## Cu$_{3}$Ag in #129
r2SCAN results
shear modulus: 34 GPa
E-modulus: 94 GPa

## MgV$_{2}$O$_{4}$ in #88
r2SCAN+U results
shear modulus: 71 GPa
E-modulus: 187 GPa

## Ru4OsGa5Al5 in I4
r2SCAN results
shear modulus: 131 GPa
E-modulus: 318 GPa

## CsCoMn$_{2}$O$_{6}$ in #12
r2SCAN+U results
shear modulus: 33 GPa
E-modulus: 86 GPa

## NdTeSe in P4/nmm
r2SCAN+rVV10 results
shear modulus: 30 GPa
E-modulus: 77 GPa

## CaLa(PO$_{4}$)F$_{2}$ in #9
r2SCAN results
shear modulus: 25 GPa
E-modulus: 68 GPa

## Hg3Se2S in C2
r2SCAN+rVV10 results
shear modulus: 14 GPa
E-modulus: 36 GPa

## Bi8Ni8O23 in Pmc21
r2SCAN+U results
shear modulus: 60 GPa
E-modulus: 155 GPa